Computed values

compound; case; method; remark; ΔE for moving the solute from its most stable bulk Mo site to the segregation site (negative = downhill) [eV]
GB diffusion of N in bcc Mo (along the Σ5(210)[001] STGB); -; RPBE; the same calculation in r2SCAN missed its lab check; -2.06
O diffusion along the coincidence interface of Mo(110) with two sheets of graphene; matched at 16:22 surface cells, rotated by 6.2°, graphene strained by -0.1% and -2.6%; r2SCAN+rVV10; "the same calculation in r2SCAN missed its lab check; an idealized interface"; -3.12